Calculated properties

zinc-blende GeSi (F-43m), neutral Si vacancy, Si-rich; DFT (r2SCAN); formation energy 3.15 eV
orthorhombic Lu<sub>2</sub>Ir<sub>3</sub>B<sub>6</sub>(110) slab (#65); DFT (r2SCAN); work function 4.81 eV
orthorhombic MgCuZn(031) slab (#74); DFT (r2SCAN); surface energy 1.45 J/m²
tetragonal VNi<sub>6</sub>Ge(113) slab (#123), spin-unpolarized; DFT (r2SCAN); work function 4.86 eV
Hg4Te3S (I-42m); DFT (r2SCAN); density 7.69 g/cm³; energy above competing phases 22 meV/atom; cohesive energy 1.63 eV/atom; states at Fermi level 0.01 per eV per atom
HgRu15C64O64 (C2/m); r2SCAN+rVV10; net magnetic moment 0.00 μB per atom
Ba2MgO3 (C2/c), (001) surface; DFT (r2SCAN); surface energy 0.78 J/m²
CuAu-type NiPt(201) slab; DFT (r2SCAN); work function 4.78 eV
trigonal Hf<sub>36</sub>MoSn<sub>18</sub>P<sub>17</sub> (#164); DFT (r2SCAN); density 10.26 g/cm³; energy above competing phases 115 meV/atom; cohesive energy 5.68 eV/atom; states at Fermi level 0.58 per eV per atom
tetragonal Fe<sub>5</sub>Al<sub>4</sub>Si (#123); DFT (r2SCAN); formation energy -0.23 eV per atom
A15 Zr<sub>3</sub>Sn(100) slab; RPBE (remark: on (100), with the saddle 1.66 eV below the gas); barrier to splitting gaseous CO2 in RPBE 0.00 eV
cubic Ta<sub>3</sub>Rh(321) slab (#223); DFT (r2SCAN); work function 3.98 eV
Zn2Fe3CrO8 (R-3m); r2SCAN+U; net magnetic moment 0.86 μB per atom
monoclinic Nd<sub>4</sub>Mg<sub>3</sub>Os<sub>2</sub> (#10); DFT (r2SCAN); formation energy -0.09 eV per atom
cubic PtBiSb (#198); DFT (r2SCAN); computed band gap 0.00 eV
orthorhombic SrRhBi<sub>2</sub> (#71); DFT (r2SCAN); shear modulus 23 GPa; Young's modulus 61 GPa
YSeF (P63/mmc); PBEsol, at the ground state's structure; estimated depth of Ce³⁺'s 5d level below the conduction band 0.34 eV
monoclinic Mg<sub>15</sub>SnTe<sub>8</sub>S<sub>8</sub>(20-3) slab (#5); DFT (r2SCAN); surface energy 0.45 J/m²
La3AuO (Pnma), (201) surface; DFT (r2SCAN); work function 2.70 eV
Sc3SiTe2 (P-3m1), (01-13) surface; r2SCAN+rVV10; surface energy 0.85 J/m²
monoclinic Sc<sub>4</sub>V<sub>23</sub>NiGe<sub>24</sub> (#5); DFT (r2SCAN); formation energy -0.45 eV per atom
orthorhombic TmRuSi (#62); DFT (r2SCAN) (remark: 4f moments left out); net magnetic moment 0.00 μB per atom
monoclinic Cu<sub>6</sub>Zn<sub>3</sub>Sn<sub>3</sub>Se<sub>4</sub>S<sub>8</sub> (#8), Pt-for-Cu substitution; r2SCAN, against HSE06's band edges; defect's acceptor level, above the valence-band top 0.68 eV; defect's deepest level, from the nearer band edge 0.24 eV; peak of the defect's emission 0.58 eV; defect's classical barrier to capture 0.80 eV
monoclinic zirconium tritelluride (ZrTe<sub>3</sub>) (#11); rev-vdW-DF2; elongation of the equilibrium shape 1.83; flatness of the equilibrium shape 1.85; share of the equilibrium shape on its main form of face 48 %; mean surface energy of the equilibrium shape 0.35 J/m²; formation energy of a 5 nm particle -0.620 eV per atom; sphericity of the equilibrium shape 0.78